formula, space group, case, functional, remark, result
Ti2Te2P, -, "freestanding sheet, parallel-stacked bilayer, Te on top of P", LDA (VWN), -, density of states within about 0.2 eV of the Fermi energy 0.473 states/eV per atom
BiSbSe3, -, freestanding sheet, DFT-LDA, -, calculated bandgap 0.62 eV
ordered In0.5Al0.5P0.5As0.5, Pm, -, MACE-MPA-0 (machine-learned potential), -, mean atomic volume 24.8 Å^3/atom
TaBiSr2O6, Amm2, -, HSEsol, -, calculated bandgap 4.44 eV
InSbSeTe2, -, "sheet, two layers, parallel, Te over Te", PBE+D3(BJ), doubtful, conduction band minimum below the vacuum level 5.19 eV
ordered Hf0.5Ti0.5VCN, P4/mmm, "superlattice, 1/1 stacking", GGA-PBEsol, -, E_f -1.05 eV/atom
GaS, -, "sheet, two layers, turned 180°, S over Ga", revPBE+D3(BJ), -, conduction band minimum below the vacuum level 3.61 eV
In2Te3, -, "sheet, two layers, parallel, Te over Te", DFT-LDA, -, WF 5.49 eV
Ca2TeSe, P4/mmm, 3 + 3 superlattice, GGA-PBEsol, doubtful, electron band mass 0.34 m₀
H2Cd2O2BrCl, P3m1, "superlattice, 1/1 stacking", GGA-PBEsol, -, ρ_calc 5.049 g/cm³; ⟨dNN⟩ 1.739 Å; a-axis lattice constant 3.697 Å; length of lattice vector c 10.40 Å; mean bond length at the Cl site for 6-fold coordination 2.693 Å; mean bond length at the Br site for 6-fold coordination 2.787 Å
CuNiMnIn, P4/mmm, 2 + 2 superlattice, PET-OMat-S (machine-learned potential), -, bulk modulus B 118 GPa
ordered Ga0.5Al0.5Sb0.5As0.5, Cm, "superlattice, 4/4 stacking", GGA-PBEsol, -, ρ_calc 4.729 g/cm³; ⟨dNN⟩ 2.528 Å; a-axis lattice constant 13.82 Å; cell length b 4.185 Å; length of lattice vector c 14.47 Å; lattice angle β of the conventional cell 100.2 °
wolframite-type ScTaO4, P2/c, -, DFT-LDA, -, E_f -3.58 eV/atom
NiPtCo, P3m1, -, GGA-PBEsol, -, E_f 0.01 eV/atom
SnZrSe2S2, P3m1, "superlattice, 4/4 stacking", r²SCAN, doubtful, hole effective mass mh* harmonically averaged over directions 0.293 m₀
Bi2SeTe2, -, "sheet, two layers, parallel, Te over Se", PBE+D3(BJ), -, bilayer binding energy 0.230 J/m²